Computed values

hybrid DFT (HSE06) run on monoclinic ZrO₂, hafnium-for-zirconium substitution paired with an yttrium-for-zirconium substitution, charge +1, spin 1, about C1 symmetry, nucleus: Zr with 7 O at 2.09 to 2.18 Å, 2.18 Å from the atom with the most spin (remark: the isotropic part is numerically unsure by about 3 MHz; the isotropic part lacks core polarization) finished: isotropic component of the ⁹¹Zr hyperfine tensor = 12.2 MHz